First-principles data

NiRu2Ti (P4/mmm, tetragonal) (same cell size and shape as WRu2Ni) was studied in rMS-RPBEl, where its computed electronic band gap equals 0.00 eV.
Within DFT-r2SCAN, Cs2PbHgCl6 (Fm-3m) (-3.6% uniaxial strain along [111]) is found to have a reciprocal of the direction-averaged inverse hole effective mass of 0.482 mₑ, a strain energy Es of 3.090 meV per atom and a tension-positive uniaxial stress of -0.793 GPa.
ZnO2 (Pa-3) was studied in TASK, where its median of the optical transition energies equals 11.37 eV.
Co3FeSc2 (R-3m, rhombohedral) (+0.8% (0001) biaxial strain) was studied in MACE-MPA-0 (machine-learned potential), where its average volume per atom equals 14.0 Å³ per atom.
AuPO2 (Pm, monoclinic) was studied in r²SCAN+rVV10 (remark: doubtful: the gap is so narrow that the bands may be inverted), where its CBM effective mass equals 0.79 mₑ.
Nb3Mn5Co3Zn (P3m1) was studied in DFT-PBEsol, where its average DOS within approximately ±0.4 eV of the Fermi level equals 1.172 states/eV per atom, its near-EF spin polarization equals -3.37 %, its isotropic shear modulus μ (Hill approximation) equals 100.1 GPa, its VRH-averaged elastic modulus E equals 264.3 GPa, its elastic stiffness c11 equals 395.1 GPa and its elastic stiffness c12 equals 171.6 GPa.
NiSr3As2O9 (P-3m1, trigonal) (same cell size and shape as Sr3NiSb2O9) was studied in DFT-r2SCAN, where its mean distance to the closest neighbouring atom equals 2.066 Å and its mean As-site bond distance (CN = 6) equals 1.929 Å.
Cu5Rh3 (I-4m2, tetragonal) was studied in rMS-RPBEl (remark: doubtful: it includes the strain energy of another functional's geometry), where its E_f equals 0.07 eV per atom.
Within EAM (force field), FePt6Cu (I4/mmm) is found to have a bulk modulus K of 269 GPa.
Within HSE06+D3(BJ), SnWS2Se2 (R3m, rhombohedral) (at 4.5 GPa) (remark: doubtful) is found to have a computed lowest direct band-gap energy E_dir of 1.702 eV.
ordered Si0.5Ge0.375Sn0.125 (Amm2, orthorhombic) (at 4 GPa) was studied in optB88-vdW, where its average volume per atom equals 22.4 Å³ per atom.
Within GAM, Na2H4InO4Br (P4/nmm, tetragonal) is found to have a CBM effective mass of 0.43 mₑ.
HgLaSbS (R-3m, rhombohedral) (ε_biax = -3.6% in the (0001) plane, all other strains zero) was studied in DFT-HSE06, where its computed electronic band gap equals 0.37 eV.
Within HSEsol, ZnHgSSe (P3m1) is found to have a computed lowest direct band-gap energy E_dir of 1.160 eV.
Within r²SCAN+D3(BJ)-ATM, Rb2TeSeS4 (P1) is found to have an average volume per atom of 30.7 Å³ per atom.
Within DFT-HSE06, Pb3GeSn2 (P3m1, trigonal) is found to have a computed electronic band gap of 0.00 eV.